Within HSE06 (relaxed in HSE06), V_O defect in amorphous In-Sn-Zn oxide, In/Sn/Zn = 4/1/1 (mean over sites) (remark: a learned potential made the glass; not checked against measurements; the RPA puts such levels lower in energy; some of its traps are shallow in r2SCAN, and may ionise in a larger cell; leaves out sites that trap nothing; at some sites another trap is over 1 eV lower) is found to have a (2+/0) charge transition level below the CBM of -0.63 eV, an energy of the conduction band minimum relative to the (+2/0) transition level, after any downhill hop at each charge of -0.80 eV and a +2/0 transition level below the conduction band, with both charges kept at one site of -0.26 eV.

The B interstitial in HfZrO₄ (No. 65) was studied in DD-RSH-CAM (remark: a lower state may be missing; an unsure finite-size correction; a charge may not be stable; the carriers may be the host's own; this method missed its lab check), where its (4−/5−) charge transition level below the CBM equals 0.60 eV.

Within DD-PBE0, an interstitial O₂ in amorphous InGaZnO_x (In:Ga:Zn = 5:1:3) (at a site beside a void where it rests at charge 0 as a triplet O2 molecule, with O bonded to Zn at 2.18 Å, Zn at 2.28 Å, and O bonded to In at 2.60 Å) (remark: a learned potential made the glass; not checked against measurements, and a related check on crystals missed; one site in one model) is found to have a (−/2−) charge transition level below the CBM of 0.52 eV.

a substitutional chlorine impurity (Cl_O) in an amorphous oxide of Ga and Zn in the atomic ratio 5:1 (mean over sites) was studied in HISS (remark: a learned potential made the glass; not checked against measurements), where its (+/−) charge transition level below the CBM equals 0.31 eV.

Within HSE06, interstitial O in amorphous In-Ga-Zn-O with an In:Ga:Zn atomic ratio of 1:3:2 (at a site where it rests at charge 0 as a peroxide ion, with O bonded to Ga at 1.94 Å, Ga at 2.12 Å, and O bonded to Zn at 2.02 Å, Ga at 2.16 Å, Zn at 2.19 Å) (remark: a learned potential made the glass; not checked against measurements, and a related check on crystals missed; the RPA puts such levels lower in energy; one site in one model) is found to have a (0/2−) charge transition level below the CBM of 1.72 eV.

Within HSE06, oxygen interstitial defect in a-Ga-Zn-O, Ga/Zn = 2/1 (at a site where it rests at charge 0 as a peroxide ion, with O bonded to Ga at 1.95 Å, Zn at 2.03 Å, Ga at 2.03 Å, and O bonded to Ga at 1.99 Å, Zn at 2.22 Å) (remark: a learned potential made the glass; not checked against measurements, and a related check on crystals missed; a single hole may be bound too weakly; one site in one model; a lower form of another sort isn't counted) is found to have a (0/−) charge transition level below the CBM of 1.13 eV and an acceptor ionization energy (0/−) of 2.02 eV.

Within HSE06 (relaxed in HSE06), interstitial H in amorphous In-Si-Zn-O with an In:Si:Zn atomic ratio of 3:1:2 (145-atom sample no. 3) (remark: a learned potential made the glass; not checked against measurements; the RPA puts such levels lower in energy) is found to have a depth of the (+1/-1) level below the conduction band edge with each charge state at its most stable site and only the hydride counted at -1 of -0.52 eV and an energy of the conduction band minimum relative to the (+1/-1) transition level, between each charge state's most favourable site of -0.26 eV.

interstitial H in amorphous In-Hf oxide (In:Hf = 5:1) (mean over sites) was studied in r2SCAN (remark: a learned potential made the glass; not checked against measurements; the RPA puts such levels lower in energy; some of its traps are shallow in r2SCAN, and may ionise in a larger cell), where its (+/−) charge transition level below the CBM equals -0.82 eV and its energy of the conduction band minimum relative to the (+1/-1) transition level, after any downhill hop at each charge equals -0.79 eV.

an interstitial O₂ in amorphous InGaZnO_x (In:Ga:Zn = 3:1:1) (at a site beside a void where it rests at charge 0 as a triplet O2 molecule, with O bonded to no metal, and O bonded to no metal) was studied in HISS (remark: a learned potential made the glass; not checked against measurements, and a related check on crystals missed; one site in one model; includes a lasting rearrangement of the glass), where its (0/2−) charge transition level below the CBM equals 0.98 eV and its (−/2−) charge transition level below the CBM equals 1.17 eV.

Within HSE06, Si replacing O in trigonal LiNbO₃ (remark: the host's gap is unsure) is found to have a (4+/2+) charge transition level below the CBM of 0.82 eV, a (2+/+) charge transition level below the CBM of 0.79 eV and a (+/−) charge transition level below the CBM of 0.41 eV.

oxygen interstitial defect in a-In-Ga-O, In/Ga = 1/1 (at a site where it rests at charge 0 as a peroxide ion, with O bonded to Ga at 2.00 Å, In at 2.16 Å, and O bonded to In at 2.22 Å, In at 2.34 Å, In at 2.53 Å) was studied in r2SCAN (remark: a learned potential made the glass; not checked against measurements, and a related check on crystals missed; a single hole may be bound too weakly; one site in one model; includes a lasting rearrangement of the glass), where its (0/−) charge transition level below the CBM equals 0.60 eV, its (−/2−) charge transition level below the CBM equals 1.42 eV, its acceptor ionization energy (0/−) equals 1.14 eV and its (−/2−) charge transition level above the VBM equals 0.32 eV.

hydrogen interstitial defect in a-In-Nb-O, In/Nb = 5/1 (mean over sites) was studied in HISS (remark: a learned potential made the glass; not checked against measurements; single trapped electrons weren't searched, and may be lower in hybrids), where its level depth EC − ε(+1/-1) with charge -1 limited to the hydride form equals -0.46 eV.

oxygen interstitial defect in a-In-Ga-O, In/Ga = 1/5 (at a site where it rests at charge 0 as a peroxide ion, with O bonded to Ga at 1.97 Å, Ga at 2.01 Å, and O bonded to Ga at 1.92 Å, Ga at 2.02 Å) was studied in r2SCAN (remark: a learned potential made the glass; not checked against measurements, and a related check on crystals missed; the RPA puts such levels lower in energy; one site in one model; includes a lasting rearrangement of the glass), where its (0/2−) charge transition level below the CBM equals 1.25 eV.

oxygen interstitial defect in a-In-Ga-O, In/Ga = 2/1 (at a site where it rests at charge 0 as a peroxide ion, with O bonded to Ga at 2.07 Å, In at 2.31 Å, In at 2.55 Å, and O bonded to In at 2.14 Å, In at 2.19 Å) was studied in r2SCAN (remark: a learned potential made the glass; not checked against measurements, and a related check on crystals missed; a single hole may be bound too weakly; one site in one model), where its (0/−) charge transition level below the CBM equals 0.53 eV and its acceptor ionization energy (0/−) equals 0.91 eV.

Within HSE06, Na replacing Mo in 2H-MoS₂ (remark: a lower state may be missing) is found to have a (−/2−) charge transition level below the CBM of 0.47 eV.

Within r2SCAN+rVV10 + SOC, a freestanding hexagonal BN monolayer with one B atom replaced by Sb and one H atom adsorbed next to it (remark: the conduction band edge is a weakly bound state; such values missed their lab check) is found to have a donor ionization energy (+/0) of 4.17 eV and a (0/−) charge transition level below the CBM of 1.30 eV.